First-principles data

When AsH3 adsorbed on TiN(111), with a full layer of O in the places of the next N (coverage 1.08 per nm², intact) is calculated with r2SCAN+rVV10 (remark: an idealized termination), the deformation energy of the surface is 0.00 eV, the deformation energy of the adsorbate is 0.00 eV, the interaction energy of the deformed adsorbate and surface is -0.21 eV, the nonlocal dispersion term of the adsorption energy is -0.15 eV, the zero-point energy change on adsorption is 0.02 eV and the highest harmonic wavenumber of the adsorbate is 2197 cm-1.

We ran r2SCAN+rVV10 on the band of the rock of CH3 bonded to N (the highest in wavenumber of 3 such; one mode per cell) at the reacting site after the step Ge-H* + SiMe3(NMe2) → Ge-NMe2* + SiHMe3 on hydrogen-terminated germanium (100)-(2×1) with one hydrogen atom at each end of every dimer (lateral cell size 1.3 nm²) (remark: not checked against measurements; this method's intensities are noisy on Si and Ge, and weak ones by twofold or more; the product may have lower forms) and found that its infrared intensity (per cell, field normal to the surface) is 0.9 km/mol.

When dissociative splitting of N₂(ads) to 2 N(ads) over Si-terminated CoSi₂ (111) is calculated with harmonic transition-state theory on RPBE//rev-vdW-DF2 (remark: the surface itself rearranges; a much lower path may exist), the log10 of the forward rate constant in s⁻¹ (200 °C) is -22.0, the log10 of the forward rate constant in s⁻¹ (300 °C) is -16.6, the log10 of the forward rate constant in s⁻¹ (400 °C) is -12.8, the log10 of the backward rate constant in s⁻¹ (300 °C, per site at unit coverages) is 3.8 and the log10 of the reaction probability per collision from the gas (300 °C) is -30.1.

When the gas-phase dissociation SnF(dmamp)⁻ (rearranged) → Sn(dmamp)⁻ (rearranged) + F (dmamp: 1-dimethylamino-2-methyl-2-propoxo) is calculated with ωB97M-V//ωB97X-D3(BJ) (remark: not checked against measurements), the dissociation energy at 0 K is 5.28 eV.

When an O atom (neighbours Ga at 1.89 Å (which has 3 O), Zn at 1.99 Å (4 O), Zn at 2.01 Å (4 O), Ga at 2.34 Å (5 O); 1.63 Å from the defect) at an O vacancy holding one H (charge -1; as H on metal; the missing O was bonded to 2 Ga and 2 Zn; nearest metals Zn at 2.0 Å, Ga at 2.0 Å, Zn at 2.0 Å, Ga at 2.4 Å and Zn at 3.3 Å) in InGaZnO₄ (amorphous) is calculated with DFT-r2SCAN (remark: not checked against measurements; a learned potential made the glass; metals trap two of the electrons, and in HSE06 such forms are almost never as stable as charge +1; without the cell's charged background, about 0.2 eV higher per unit of positive charge; with the core hole its sign may differ), the initial-state O 1s binding-energy shift (relative to its element's mean in the defect-free film) is -0.34 eV and the initial-state O 1s binding-energy shift (relative to the same atom without the defect) is -0.71 eV.

We ran LAK + Boltzmann transport with a constant mean free path on LaPd2Ga3 [P6/mmm] (r2SCAN structure) (remark: not checked against measurements) and found that its transverse orbital magnetoresistance Δρ/ρ (averaged over three axes, with field times mean free path at 100 T nm) is 3.4 %, its transverse orbital magnetoresistance Δρ/ρ (averaged over three axes, with field times mean free path at 1000 T nm) is 60 %, its longitudinal orbital magnetoresistance Δρ/ρ (averaged over three axes, with field times mean free path at 100 T nm) is 1.4 % and its longitudinal orbital magnetoresistance Δρ/ρ (averaged over three axes, with field times mean free path at 1000 T nm) is 18 %.

When the reactant complex of the gas-phase reaction MoO2Br2 + Si(OCH3)(OSiH3)3 → MoO2(OSi(OSiH3)3)Br + CH3Br (singlet; second reactant: a molecular model of a methoxy group; surface modeled: silica) is calculated with ωB97X-D3(BJ), the entropy at 298 K and 1 bar relative to the separated reactants is -220.4 J/(mol K) and the total Hirshfeld charge on the first reactant's atoms is -0.01 e.

We ran harmonic transition-state theory on RPBE//rev-vdW-DF2 on the reaction Ru(cymene)(chd)* → Ru(cyclo[C(CH(CH3)2)CHCHC(CH2)CHCH])(chd)* + H* on Ru(0001) (chd: 1,3-cyclohexadiene, cymene: p-cymene) and found that its log10 of the backward rate constant in s⁻¹ (300 °C, per site at unit coverages) is -5.7 and its log10 of the reaction probability per collision from the gas (300 °C) is -16.9.